{"compound": "gaseous TaOF", "system": "name: fluorooxotantalum", "method": "binary-encounter-Bethe (BEB) theory on G0W0 levels//ωB97X-D3(BJ)", "remark": "not checked against measurements; spin-contaminated", "electron-impact ionization rate constant (Maxwellian EEDF, T_e = 2 eV) [m³/s]": 4.7e-16, "electron-impact ionization rate constant (Maxwellian EEDF, T_e = 3 eV) [m³/s]": 2.7e-15, "electron-impact ionization rate constant (Maxwellian EEDF, T_e = 5 eV) [m³/s]": 1.4e-14, "electron-impact ionization rate constant (Maxwellian EEDF, T_e = 10 eV) [m³/s]": 6e-14}
{"compound": "SiCl4 adsorbed on Si-terminated tetragonal WSi2(112) precovered with 2.4 O per nm²", "system": "1.24 nm² cell", "method": "RPBE//rev-vdW-DF2", "remark": "the same calculation in rev-vdW-DF2 missed its lab check on clean surfaces; the layer rearranges into a lower form than its reference", "adsorbate binding energy (negative = attractive) [eV]": 0.25, "change in E_ads with respect to the pristine surface (positive = less strongly bound) [eV]": 0.02}